First-principles data

IrSi in Pnma, I trapped at a vacancy of Si, I next to 6 Ir and 4 Si by r2SCAN meta-GGA (remark: not checked against measurements; the lowest interstitial has a host atom off its site, which may take a high barrier to reach; the small cell strains the interstitial, raising its energy) -> binding energy of interstitial I to the vacancy (positive if they attract, without zero-point energy) 5.25 eV, binding energy of interstitial I to the vacancy (positive if they attract, with zero-point energy) 5.25 eV
Ti2N in P42/mnm, I trapped at a vacancy of N, I next to 8 Ti and 3 N, host Ti displaced off the lattice sites by RPBE on rescaled r²SCAN geometries (remark: not checked against measurements; the lowest interstitial has a host atom off its site, which may take a high barrier to reach; in the undisturbed crystal it would dissolve less, bind to vacancies more strongly and perhaps move faster; the small cell strains the interstitial, raising its energy) -> binding energy of interstitial I to the vacancy (positive if they attract, without zero-point energy) 1.19 eV, binding energy of interstitial I to the vacancy (positive if they attract, with zero-point energy from r2SCAN) 1.19 eV